[r2SCAN] LuMnSi [Pnma], (201) surface plane: surface energy = 1.67 J/m2
[r2SCAN] Sr2O(O3) [Cmcm], (111) surface (remark: perhaps lowered by a distortion): surface energy = 0.42 J/m2
[r2SCAN] BaLa3As3S [P4/nmm]: formation energy = -1.97 eV/atom
[r2SCAN] Sr2Tc3O8 [Cmmm], (20-1) surface plane: surface energy = 1.20 J/m2
[r2SCAN] ZrTi2Co [Cmcm]: bulk modulus = 126 GPa
[r2SCAN] Mn3CuAl2Ge2 [P-4m2]: magnetic moment = 0.43 μB/atom
[r2SCAN] CoAl3O6 [Pc]: magnetic moment = 0.00 μB/atom
[r2SCAN] orthorhombic silver aluminate, (210) surface plane: surface energy = 1.30 J/m2
[r2SCAN] Cu3InO6 [C2/m]: volume = 12.2 Å³/atom
[r2SCAN+rVV10] BiScIrO6 [P321]: density = 7.86 g/cm³, energy above competing phases = 76 meV/atom, cohesive energy = 5.24 eV/atom
[r2SCAN+rVV10] TaCO4 [P4_2/mnm]: density = 5.37 g/cm³, energy above competing phases = 77 meV/atom, cohesive energy = 6.84 eV/atom
[r2SCAN+rVV10] GeMo2O7 [P2_1]: density = 5.90 g/cm³, energy above competing phases = 76 meV/atom, cohesive energy = 5.59 eV/atom, states at Fermi level = 0.12 per eV per atom
[r2SCAN+U] ZnSc2CrO6 [Ibca]: computed band gap = 0.30 eV
[r2SCAN+U] Ag7Mg7Fe3AlO3F27 [P3] (remark: the magnetic order is undecided): magnetic moment = 0.10 μB/atom
[r2SCAN] WMoMn2 [Fm-3m]: magnetic moment = 0.70 μB/atom
[r2SCAN+rVV10] Y2PtP2S [Cm]: magnetic moment = 0.00 μB/atom
[r2SCAN+rVV10] Ba3Mn2Cu4As2Te4 [I4/mmm]: energy above competing phases = 117 meV/atom
[r2SCAN+rVV10] HgWI6 [P-1]: density = 5.81 g/cm³, energy above competing phases = 44 meV/atom, cohesive energy = 2.40 eV/atom
[r2SCAN] Na9Ni7Al12O36 [Amm2] (remark: the magnetic order is undecided): magnetic moment = 0.02 μB/atom
[B3LYP] Ca3TbAlTi3O12 [Pc]: formation energy = -3.49 eV/atom
[r2SCAN] TaReOsAl [F-43m]: volume = 15.1 Å³/atom
[r2SCAN] Cs2InGaO4 [I-4]: density = 5.49 g/cm³, energy above competing phases = 9 meV/atom, cohesive energy = 4.05 eV/atom
[G0W0 from r2SCAN, before the exciton] NbSbO4 [Pna2_1]: computed band gap by G0W0, before the exciton = 4.17 eV
[r2SCAN] Zn4In2O6(O2) [P2/m]: magnetic moment = 0.00 μB/atom
[r2SCAN] GaZr2MoN5 [P-1]: density = 6.37 g/cm³, energy above competing phases = 125 meV/atom, cohesive energy = 5.97 eV/atom, states at Fermi level = 0.12 per eV per atom
[r2SCAN] V2Mn3Ga [P-3m1], (01-12) surface: work function = 4.52 eV
[r2SCAN] Mn4CuGe [P4/mmm], (111) surface plane: surface energy = 1.36 J/m2
[r2SCAN] TcAg2Zn [P-3m1]: volume = 15.6 Å³/atom
[r2SCAN] Ba2La2NiAs4 [P2_1/c]: density = 5.58 g/cm³, energy above competing phases = 82 meV/atom, cohesive energy = 4.45 eV/atom, states at Fermi level = 0.43 per eV per atom
[PBEsol] Mo4CH2 [Pbam], (101) surface plane: work function = 4.27 eV
[r2SCAN] ZrWO2N2 [P21], (111) surface: surface energy = 1.19 J/m2
[r2SCAN] VBe2 [Fd-3m]: formation energy = -0.24 eV/atom